First-principles data

cobalt substituted for nickel at the (101) twin boundary in MnP-structured NiSi, areal solute density 0.99 atoms/nm² by r2SCAN (remark: a lower structure may exist; the solute's site lies off the boundary plane) -> shortest Co-Si distance 2.22 Å, shortest Co-Ni distance 2.61 Å, Bader charge of the Co solute -0.70 e, expansion normal to the boundary, relative to the clean one 0.00 Å